## Ca5Mg4Ge4 (space group I4/m)
DFT-r2SCAN results
bulk modulus B0: 46 GPa

## Ba6In2O8(O2) (space group I4/m)
DFT-r2SCAN results
bulk modulus B0: 60 GPa

## La3ThRu6Os2 (space group R-3m)
DFT-r2SCAN results
bulk modulus B0: 165 GPa

## Ni8Zn3GeSi12 (space group I-4m2)
DFT-r2SCAN results
bulk modulus B0: 159 GPa

## Cs3RbRa4Bi4Te4O24 (space group P-42m)
DFT-r2SCAN results
bulk modulus B0: 102 GPa

## Ca2Th3Ge3 (space group P63/mcm)
DFT-PBEsol results
bulk modulus B0: 68 GPa

## DyRuBeB (space group P212121)
DFT-r2SCAN results
bulk modulus B0: 159 GPa

## CuV2O6 (space group Pbcn)
DFT-r2SCAN results
bulk modulus B0: 60 GPa

## Zr2PbB2 (space group P-6m2)
DFT-PBEsol results
bulk modulus B0: 150 GPa

## Rb11Cu4Nb5Te20 (space group P1)
r2SCAN+rVV10 results
bulk modulus B0: 16 GPa

## 1T-GeS2
r2SCAN+D4 results
bulk modulus B0: 40 GPa
experiment: GeS2 (amorphous): bulk modulus 13.5 GPa

## Hf7WO16 (space group P1)
DFT-r2SCAN results
bulk modulus B0: 235 GPa

## ZnSn3O7 (space group P-1)
DFT-r2SCAN results
bulk modulus B0: 180 GPa

## MnCo (space group P4mm)
DFT-r2SCAN results
bulk modulus B0: 134 GPa

## Bi2(SO4)2(S2O3) (space group Cc)
DFT-r2SCAN results
bulk modulus B0: 47 GPa

## Ta5Fe5Ru5Ga3Al2 (space group P4/nmm)
DFT-r2SCAN results
bulk modulus B0: 202 GPa